crystal  space group  case  theory  remark  energy of formation [eV]
As1 P2 Rb2  Fmmm  neutral P-on-As antisite defect, 50 atoms per supercell, pure elements as reference  r2SCAN meta-GGA  -  -0.10
Ag1 In2 Nb1  P4/mmm  neutral In vacancy, 32 atoms per supercell, pure elements as reference  r2SCAN meta-GGA  -  1.53
N5 Ti2 W3  P6̄m2  neutral N vacancy (site 3 of 3), 40 atoms per supercell, pure elements as reference  r2SCAN meta-GGA  -  1.22
Ge2 S9 Se1 Sn8  P1  neutral Se-on-S antisite defect (site 2 of 9), 40 atoms per supercell, pure elements as reference  DFT-LDA  doubtful: it includes the strain energy of another functional's geometry  0.22
MgSc2InN  P4/mmm  neutral Sc-on-Mg antisite, 30-atom cell, from the pure elements  SevenNet-0 (machine-learned potential)  -  -1.05
Al4 B3 Ga1 P8  Cm  neutral P vacancy (site 1 of 6), 32 atoms per supercell, pure elements as reference  DFT-LDA  doubtful: it includes the strain energy of another functional's geometry  2.35
manganese thiochromite  P1̄  neutral S vacancy (4-fold site), 28 atoms per supercell, pure elements as reference  GGA-PBEsol  -  2.64
Fr4 P2 Zn1  R3̄m  neutral Zn vacancy, 28 atoms per supercell, pure elements as reference  HSE06 hybrid DFT  doubtful: it includes the strain energy of another functional's geometry  2.75
As3 Mg4  I4̄3d  neutral Mg vacancy, 56-atom cell, Mg-rich growth conditions  MS0  doubtful: it includes the strain energy of another functional's geometry  2.11
Ir2 La1 Ti2  I4/mmm  neutral Ir vacancy, 25 atoms per supercell, pure elements as reference  r2SCAN meta-GGA  -  4.10
D022 MoNi₃  I4/mmm  neutral Mo vacancy, 36-atom cell, Mo-rich growth conditions  PET-MAD-S 1.6 (machine-learned potential)  -  2.11
Ge2 Hf1 O8 Sn1  Imm2  neutral Sn-on-Ge antisite defect (site 1 of 2), 36 atoms per supercell, pure elements as reference  TPSS  doubtful: it includes the strain energy of another functional's geometry  -0.09
K₂HN₃C₃O₃  Cmcm  neutral interstitial H, 24 atoms per supercell, pure elements as reference  PBEsol+D3  doubtful: it includes the strain energy of another functional's geometry  1.62
Hf6 Ni1 Se2  P31m  neutral interstitial Ni, 27 atoms per supercell, pure elements as reference  HSE06 hybrid DFT  doubtful: it includes the strain energy of another functional's geometry  1.12
Co2 Ni1 Si5 Ti1  P3m1  neutral Ni vacancy, 36 atoms per supercell, pure elements as reference  MACE-MPA-0 (machine-learned potential)  -  2.89
Ga1 In2 Se2 Te1  -  neutral In vacancy (site 1 of 4) in a sheet, 36 atoms per supercell, pure elements as reference  HSE06 hybrid DFT  doubtful: it includes the strain energy of another functional's geometry  3.55
Hf2 Mo1 N3  P6̄m2  neutral N vacancy (site 2 of 3), 48 atoms per supercell, pure elements as reference  PET-OMat-S (machine-learned potential)  -  0.92
Hg2Zn5Te7  R3m  neutral Te interstitial, 42-atom cell, from the pure elements  r2SCAN meta-GGA  -  2.16
Ge1 Sn1 Te2  C2  neutral Sn vacancy (site 3 of 3), 36 atoms per supercell, pure elements as reference  GGA-PBEsol  doubtful  0.61
Ge1 Mo1 Si3 W1  P4/mmm  neutral Si vacancy (next to 1 Ge, 4 Mo, 4 Si and 1 W), 48 atoms per supercell, pure elements as reference  GGA-PBEsol  -  2.84
Ca2 Mg1 Zn3  P6₃/mmc  neutral Zn-on-Ca antisite defect, 36 atoms per supercell, pure elements as reference  r²SCAN+D3(BJ)-ATM  -  0.83
Sc4GaAl3N8  Cm  neutral H interstitial, 32-atom cell, from the pure elements  r²SCAN+SOC  -  2.04
Co6 Fe2 Ni1 Y3  C2/m  neutral Fe vacancy, 36 atoms per supercell, pure elements as reference  GGA-PBEsol  doubtful: it relaxed to a cell whose proportions differ from the given one's by over 8%  1.13
P3 S4 Sc8  C2/m  neutral S vacancy (site 3 of 3), 30 atoms per supercell, pure elements as reference  DFT-LDA  doubtful: it includes the strain energy of another functional's geometry  5.06
HfTi3Si4  Pmc21  neutral Hf vacancy, 32-atom cell, from the pure elements  PET-MAD-S 1.6 (machine-learned potential)  -  3.23
Ca1 Mo6 Te6  P6̄  neutral interstitial Te, 26 atoms per supercell, pure elements as reference  GGA-PBEsol  -  1.79
InGa5N4As2  Cm  neutral N vacancy (site 2 of 4), 36-atom cell, from the pure elements  GGA-PBEsol  -  1.88
C1 Nb1 Sn1 Ti1  P3̄m1  neutral C vacancy (next to 6 Nb), 32 atoms per supercell, pure elements as reference  DFT-LDA  doubtful: it includes the strain energy of another functional's geometry  2.52
Ge14 Si1 Sn1  R3m  neutral Ge vacancy (site 1 of 14), 48 atoms per supercell, pure elements as reference  PET-OMat-S (machine-learned potential)  -  2.64
Ge3 Si2  I4₁/amd  neutral interstitial Ge, 30-atom cell, Ge-rich growth conditions  DFT-LDA  doubtful: it includes the strain energy of another functional's geometry  3.08
K2 S4 Sr1 Th1  P2/m  neutral K vacancy (site 1 of 2), 48 atoms per supercell, pure elements as reference  SevenNet-0 (machine-learned potential)  -  2.19
Ru2PtGa4  I4/mmm  neutral He interstitial, 28-atom cell, from the pure elements  MACE-MPA-0 (machine-learned potential)  -  0.43